Calculated properties

monoclinic ZrBr₄ (No. 13) by LDA => formation energy -1.82 eV per atom; vs lab value: ZrBr4 (cubic, Pa-3): formation enthalpy = -760.7 kJ/mol (298 K)
rhombohedral ordered InTe₀.₅Se₀.₅ (No. 160) by PBE+D3(BJ) => formation energy -0.36 eV per atom
monoclinic SnZrS₂Se₂ (No. 6), ultrathin sheet, 1 ML by PBE+D3(BJ) => formation energy -0.83 eV per atom
rhombohedral Ag₂Li₇N₃ (No. 166) by r²SCAN (remark: doubtful: it includes the strain energy of another functional's geometry) => formation energy -0.27 eV per atom
MgZn4SeTe4 (Imm2) by PBEsol (remark: doubtful: it includes the strain energy of another functional's geometry) => formation energy -0.42 eV per atom
rhombohedral SnPb (No. 166) by PBE (remark: doubtful: it includes the strain energy of another functional's geometry) => formation energy 0.05 eV per atom
tetragonal ordered Mg₀.₂Hg₀.₈Te (No. 119) by PET-OMAD-S (machine-learned potential) => formation energy -0.27 eV per atom
monoclinic HfSiO₄ (No. 4) by r²SCAN => formation energy -3.19 eV per atom; vs lab value: HfSiO4 (hafnon (zircon structure), I41/amd): formation enthalpy = -2050.6 kJ/mol, or -3.5422 eV/atom (298 K, drop solution calorimetry)
Hf2TiNb3N6 (P3m1) by r²SCAN => formation energy -1.55 eV per atom
Mo₃SeS₅, ultrathin sheet by PBE => formation energy -0.85 eV per atom
CdBiO2Br (P21/m) by PBE+D3(BJ) => formation energy -1.22 eV per atom
W3MoTe2Se6 (Pm) by MACE-MPA-0 (machine-learned potential) (remark: doubtful: it includes the strain energy of another functional's geometry) => formation energy -0.41 eV per atom